We ran PBEsol+DMFT on Sr2CuZnO4 (P4/mmm) (+2% biaxial strain in the (001) plane) (remark: doubtful: the result may have an error that comes from the set-up or the analysis) and found that its theoretical band gap is 0.4 eV.

We ran r2SCAN+rVV10 on SnMoTe<sub>4</sub> (P-6m2) and found that its density is 7.057 g/cm³, its mean distance to the nearest neighbour is 2.882 Å, its lattice constant a is 3.641 Å, its lattice constant c is 14.86 Å and its mean distance from the Sn site to its 6 nearest neighbours is 3.024 Å.

When cubic CdSe (F-43m) (-1.5% axial strain in the [111] direction) is calculated with r2SCAN meta-GGA, the energy relative to the unstrained cell is 1.289 meV/atom and the uniaxial stress, positive in tension is -0.867 GPa.

When Al2BAs3 (P3m1) (+0.5% uniaxial strain along [0001]) is calculated with DFT (PBEsol), the theoretical band gap is 0.4 eV.

When CaPdZnGe (R3m) is calculated with r2SCAN+D3(BJ)-ATM, the energy of formation is -0.6 eV per atom.

When YHfZr<sub>2</sub> (Cmmm) is calculated with OFR2 (remark: doubtful: it includes the strain energy of another functional's geometry), the energy of formation is 0.2 eV per atom.

We ran SevenNet-l3i5 (machine-learned potential) on TaPd (P4/mmm) and found that its energy of formation is -0.3 eV per atom.

We ran HSE06 hybrid DFT on Sc<sub>3</sub>GaAlN<sub>5</sub> (R3m) (-1.5% axial strain in the [0001] direction) and found that its theoretical smallest direct gap is 3.726 eV.

When CdSiGeO5 (C2/c) is calculated with HSE06 hybrid DFT, the theoretical smallest direct gap is 3.977 eV.

When Ru<sub>2</sub>RhAl<sub>3</sub> (Cmmm) (in the Ru<sub>2</sub>NiAl<sub>3</sub> lattice) is calculated with OFR2, the density of states within about 0.2 eV of the Fermi level is 0.595 states/eV per atom.

We ran HSE06 hybrid DFT on Ni<sub>5</sub>SiAs (P4/mmm) ([001] axis strained by +1%, remaining dimensions unchanged) and found that its theoretical band gap is 0.0 eV.

We ran PBEsol+DMFT on YCrSi (P4/nmm) (remark: not the ground state) and found that its theoretical band gap is 0.0 eV.